Calculated properties

| crystal | symmetry | system | theory | remark | result |
|---|---|---|---|---|---|
| intermetallic La₅Cu₂Bi | I4/mcm | - | BEEF-vdW | - | electronic DOS in a window of about ±0.4 eV centered on the Fermi energy 1.335 states/eV per atom |
| Sr₃Ca₃Ga₄P₈ (strontium calcium gallium phosphide) | C2 | - | LDA | doubtful: it includes the strain energy of another functional's geometry | mixing enthalpy with respect to C2/c Sr₃Ga₂P₄ and C2/c Ca₃Ga₂P₄ 7.94 meV atom⁻¹ |
| La₂Cu₂O₅ (lanthanum copper oxide) | Pbam | vanadium substitutional on La, 1 in 8 | r²SCAN | doubtful: the result may have an error that comes from the set-up or the analysis | ⟨d⟩ from the doped site to its 10 NNs 2.453 angstrom |
| Zn₄Ni₄Co₄ZrHf₃ | P4̄3m | - | PBEsol | - | electronic DOS in a window of about ±0.4 eV centered on the Fermi energy 0.707 states/eV per atom; maximum zone-centre phonon frequency ω_max of the modelled cell 239.1 cm⁻¹; mixing enthalpy with respect to F4̄3m ZrCoNiZn and F4̄3m HfCoNiZn 0.264 meV atom⁻¹ |
| SrAgP (strontium silver phosphide) | P6₃/mmc | (112̄0) surface, 6.5 Å film | PBEsol | - | ionisation energy 3.99 eV |
| CaPd₂GaGe (calcium palladium gallium germanide) | P4/nmm | - | r²SCAN | - | volume 18.7 Å³ per atom |
| TiMo2 | P-3m1 | (0001) surface, 8.3 Å film | r²SCAN | - | WF 3.77 eV |
| intermetallic Pd₅AuIn₃ | P6₃/mcm | Cu substitutional on Pd (14-fold site), 1 in 20 | r2SCAN+SOC | doubtful: it includes the strain energy of another functional's geometry | substitution energy E_sub 0.81 eV |
| Ga₂S₂Te | R3̄m | two-dimensional crystal, 1 layer | r2SCAN+D3(BJ) | - | electronic DOS in a window of about ±0.2 eV centered on the Fermi energy 0.216 states/eV per atom |
| intermetallic Mg₃Ni₂In₂(101̄1) surface | R3̄m | 11.5 Å film | rev-vdW-DF2 | doubtful: the cells may differ in a second way, such as a distortion that only some of them made, so their differences needn't come from the stated change | WF 3.66 eV |
| Hf₂Si (dihafnium silicide) | - | (101̄0)-oriented slab, about 12 Å thick | rev-vdW-DF2 | - | WF 4.11 eV |
| MgAl₂O₄ (magnesium aluminate) | Cmcm | Re substitutional on Mg, 1 in 6 | r²SCAN | - | cell spin magnetic moment 1 μ_B |
| BaIrGe (barium iridium germanide) | P4/nmm | - | r²SCAN | - | electronic DOS in a window of about ±0.2 eV centered on the Fermi energy 0.627 states/eV per atom |
| SrAuAs | I41md | (100) surface, 8.8 Å film | PBEsol+D3(BJ) | - | electronic DOS in a window of about ±0.2 eV centered on the Fermi energy 0.340 states/eV per atom |
| intermetallic Sc₂RhGa₈ | Cmmm | Ta substitutional on Sc, 1 in 6 | BEEF-vdW | - | electronic DOS in a window of about ±0.4 eV centered on the Fermi energy 0.340 states/eV per atom |
| scheelite-type strontium molybdate | I4₁/a | - | HSE06 | - | calculated largest spacing between adjacent energy levels near the Fermi level 5.247 eV; calculated energy separation between the highest filled and lowest empty states 5.247 eV |